Calculated properties

With PET-OMat-S (machine-learned potential), we obtain for Hf4CuAl (P4/mmm) a formation energy of -0.2 eV/atom.

With PET-OMat-S (machine-learned potential), we obtain for WMoPAs3 (Cm) a formation energy of -0.2 eV/atom.

With r²SCAN, we obtain for Hf2GeSiO8 (P2/m) a formation energy of -3.0 eV/atom.

With MACE-MPA-0 (machine-learned potential), we obtain for In3GaN3Sb (Amm2) a formation energy of 0.1 eV/atom.

Calculations on La2AgPb (Fm-3m) with SG4 yield a formation energy of -0.4 eV/atom.

Calculations on MgZnLa2In2 (Immm) with PET-MAD-S 1.6 (machine-learned potential) yield a formation energy of -0.5 eV/atom.

With PET-MAD-S 1.6 (machine-learned potential), we obtain for KBrCl6 (C2/m) a formation energy of -0.7 eV/atom.

With r²SCAN, we obtain for In3GaN2Sb2 (Pm) (remark: doubtful: it includes the strain energy of another functional's geometry) a formation energy of 0.0 eV/atom.